First-principles data

A C atom (in a molecule with no bond to the surface; bonded to 3 H and C; one of 3 alike) of intact adsorbed (3-aminopropyl)triethoxysilane on silanol-terminated SiO₂ (α-cristobalite, (101) face) with 4.9 single ≡Si–OH sites per nm² (coverage = 0.61/nm2) was studied in PBEsol ΔSCF on r2SCAN+rVV10 geometries (remark: not checked against measurements), where its core-level C 1s binding-energy shift (relative to C bonded to 3 H and C in gaseous APTES) equals -0.18 eV.
A C atom (bonded to 4 C) of intact adsorbed tBuCOOH on hydroxylated (1̄11) surface of monoclinic ZrO₂ with 4.5 bridging OH groups per nm² (coverage = 0.75/nm2) was studied in r2SCAN ΔSCF on r2SCAN+rVV10 geometries (remark: not checked against measurements; at best metastable, as a reacted form is lower), where its core-level C 1s binding-energy shift (relative to C bonded to 4 C in gaseous tBuCOOH) equals -0.69 eV, its initial-state part of the C 1s shift (relative to C bonded to 4 C in gaseous tBuCOOH) equals 0.28 eV and its final-state (screening) part of the C 1s shift (relative to C bonded to 4 C in gaseous tBuCOOH) equals -0.97 eV.
A C atom (bonded to 3 C, and to Ir of the surface) of intact adsorbed (1,3-cyclohexadiene)(methylcyclopentadienyl)iridium on clean (111) surface of iridium (coverage = 0.98/nm2) was studied in RPBE ΔSCF on r2SCAN+rVV10 geometries (remark: not checked against measurements; partly dissociated, with a bond stretched by over 18%), where its core-level C 1s binding-energy shift (relative to C bonded to 3 C and Ir in gaseous Ir(MeCp)(chd), after adding the adsorbate-free surface's work function) equals -0.88 eV.
Within HSE06 ΔSCF on r2SCAN+rVV10 geometries, a C atom (in C2H5O; bonded to 3 H and C) of reacted EtOH (split into C2H5O (on Hf) and H (on O)) on clean surface of HfO₂ in the amorphous phase (coverage = 0.84/nm2) (remark: not checked against measurements; one small patch, and a learned potential made the glass; other products may be lower) is found to have a C 1s CLS vs. C bonded to 3 H and C in gas-phase ethanol of -0.51 eV.